HfO4Zr (No. 4), Si_i, an ordered alloy by r2SCAN (remark: the guest may have taken a host atom's site) -> QTAIM charge of the Si atom with the defect in the -4 charge state -1.03 e
Si on Mo's site in a stack of monoclinic HfO2(010) between Mo(110) electrodes with 5.6 more O per nm², in the electrode's outer plane at interface 1, at a site bonded to 9 Mo + 2 O, 9.4×10¹³ per cm² by HSE06 (remark: one site in one model; includes another atom's leaving its site) -> Bader charge of the Si atom -0.38 e
wurtzite AlN, Si_Al by r2SCAN -> QTAIM charge of the Si atom with the defect in the +1 charge state 3.15 e
SiO2(101) (α-cristobalite) with 4.9 F nm⁻², top Si atom (originally bonded to 3 O and 1 F) carrying 1 CF3COO (the surface has 1 F fewer), 1.63 nm² cell by r²SCAN+rVV10 -> Bader charge of the Si atom 3.36 e, Q_Bader(ligands, total) -0.85 e, displacement of the Si atom toward the vacuum 0.00 Å, shortest surface bond of the Si atom 1.60 Å, number of remaining Si–surface bonds 3
Si_Ti in an amorphous-HfO2 stack between TiN(001) electrodes carrying 5.2×10¹⁴ additional O per cm², 0.9 Å from the electrode's outer plane at interface 1, at a site bonded to 5 N + 1 O, 8.6×10¹³ per cm² by LAK (remark: one site in one model; the defect moves or rebonds away from this site; includes another atom's leaving its site) -> Bader charge of the Si atom 3.26 e
cubic O3SrTi, Si_i by r2SCAN -> QTAIM charge of the Si atom with the defect in the +4 charge state 3.26 e
β-Si3N4(0001) with 6.0 F and 6.0 NH per nm², top Si atom (originally bonded to 3 N and 1 F) carrying 1 NMe2 (the surface has 1 F fewer), 1.50 nm² cell by r²SCAN+rVV10 -> Bader charge of the Si atom 3.22 e, Q_Bader(ligands, total) -0.78 e, displacement of the Si atom toward the vacuum 0.10 Å, shortest surface bond of the Si atom 1.71 Å, number of remaining Si–surface bonds 3
tetragonal PbTiO3 (P4mm), Si on Pb's site by r2SCAN -> QTAIM charge of the Si atom with the defect in the +2 charge state 3.20 e, QTAIM charge of the Si atom with the defect in the +1 charge state 2.54 e, QTAIM charge of the Si atom with the defect in the 0 charge state 1.86 e